crystal & system & theory & remark & result \\
\hline
amorphous SiO2 with 4.1 F per nm² & etch step (*O)2SiF2 + Cl(g) → (*O)SiClF2 + *O• (Cl• breaking the Si-O back bond, from the Si side), at a site where one Si atom starts bonded to F at 1.56, F at 1.58, O at 1.60, O at 1.61 Å, 1.45 nm² cell & r²SCAN+rVV10 & not checked against measurements; one patch of a glass that a learned potential made; one site of one small amorphous model; the surface is metastable, as it has a lower form; without the halogen atom's spin-orbit coupling & adsorption energy before reaction (negative if bound) -0.24 eV; reaction energy referenced to the separated reactants 1.07 eV; reaction energy from the separated reactants to the product, at the best site found 0.99 eV \\
(110) surface of germanium with every outermost atom terminated by a single hydrogen atom & etch step (*Ge)(*GeH)Ge(OH)2 + H2O(g) → (*GeH)Ge(OH)3 + *GeH (H2O breaking the Ge-Ge back bond; once the site has reacted with 1 H2O), A$_{cell}$ = 1.36 nm² & rev-vdW-DF2//r²SCAN+rVV10 & not checked against measurements & reactant adsorption energy (negative if bound) -0.45 eV; ΔE$_{rxn}$ from isolated reactants to product -0.35 eV \\
otherwise H-saturated Si(110) & reaction NH3(g) → NH2* + H* (dissociative adsorption) at two top atoms that face each other across a trough (bare Si and bare Si), in-plane supercell area 1.25 nm² & r²SCAN+rVV10 & not checked against measurements & adsorption energy before reaction (negative if bound) -1.61 eV; energy of reaction, from isolated reactants to product -2.48 eV \\
(0001) face of β-Si$_{3}$N$_{4}$ bearing 6.0 NH$_{2}$ and 6.0 NH per 100 Å² & reaction N-WF3(NH2)2* + NH3 → N-WF2(NH2)3* + HF (co-reactant's ligand exchange; following N-H* + WF6 → N-WF5* + HF and then N-WF5* + NH3 → N-WF4(NH2)* + HF and then N-WF4(NH2)* + NH3 → N-WF3(NH2)2* + HF; the grafted W is bonded to one N of the surface; one surface proton has also moved), A$_{cell}$ = 1.50 nm² & HSE06-D3(BJ)//r²SCAN+rVV10 with a ωB97M-V cluster correction & not checked against measurements; includes a rearrangement of the surface; other bonds change too & reactant adsorption energy (negative if bound) -0.47 eV \\
hydroxylated monoclinic HfO2(-111), with 2.3 terminal OH and 2.3 bridging OH per nm² & etch step HCl(g) → Cl (on 1 Hf) + H (on 1 O), with the surface's H-O formed, and O-H parted (HCl splitting its H-Cl bond, starting over Hf and O), 1.31 nm² cell & r²SCAN+rVV10 & not checked against measurements & adsorption energy before reaction (negative if bound) -0.61 eV; reaction energy referenced to the separated reactants -1.68 eV \\
(2×1) Si$_{0.5}$Ge$_{0.5}$(100) with one chlorine atom chemisorbed on each atom of the surface dimers & etch step (*Si)GeCl3 + H(g) → *Si• + GeHCl3(g) (H• breaking the last Ge-Si back bond, from the Ge side; once the site has reacted with 2 Cl2), at a site with one Ge that starts bonded to Cl at 2.18, Cl at 2.18, Cl at 2.20, Cl at 2.77 and Si at 2.53 Å, whose 2.53 Å bond breaks, 1.22 nm² cell & rev-vdW-DF2//r²SCAN+rVV10 & not checked against measurements; includes the strain of a crowded layer; one random arrangement of the alloy & reactant adsorption energy (negative if bound) -0.04 eV; energy of the separated products relative to the separated reactants for the best site found -3.19 eV \\